FeLaO6RuSr(011) surface (space group Pc)
functional: DFT (r2SCAN)
remark: may be polar
surface energy: 1.30 J/m2

Ag2S3(010) surface (space group Fdd2)
functional: r2SCAN+rVV10
ionization potential: 5.29 eV

γ-N4Si3(311) surface
functional: DFT (r2SCAN)
remark: may be polar
surface energy: 3.17 J/m2
experiment: N4Si3 (phase not stated): mean surface energy = 1.8 J/m² (clean powder)

AgCu4Zr(210) surface (space group F-43m)
functional: DFT (r2SCAN)
surface energy: 1.93 J/m2

Ag4Zn3 (space group I4/mmm)
functional: phonons alone in r2SCAN, at 300 K
mean free path of electrons at 300 K: 19.0 nm
phonon-limited resistivity at 300 K in r2SCAN, with any correction for spin-orbit coupling: 4.97 μΩ cm

Hf3O8Sr2 (space group C2/m)
functional: PBE0
volume: 15.2 Å³/atom

AlHfTi (space group P-3m1)
functional: DFT (r2SCAN)
density: 7.62 g/cm³
energy above competing phases: 71 meV/atom
cohesive energy: 5.17 eV/atom
states at Fermi level: 0.55 per eV per atom

O18Ti11(02-1) surface (space group P1)
functional: DFT (r2SCAN)
surface energy: 1.22 J/m2